According to r2SCAN meta-GGA, a beryllium–sulfur defect pair (BeGa–SO) in monoclinic gallia (charge state +1, 4-fold coordinated Ga site and 3-fold coordinated O site, C1 symmetry) has an average Be–O bond length over 3 bonds to the defect Be of 1.622 Å, a length of the defect's S-O bond of 1.713 Å and a net integrated spin magnetization of 0 Bohr magnetons.